Computed values

Task: estimate the DFT (PBEsol) result for Al3CoCu (No. 156) (biaxially strained by +2% in the (11-20) plane, cell otherwise fixed) (remark: doubtful).
Answer: E_strained − E_unstrained 10.62 meV atom⁻¹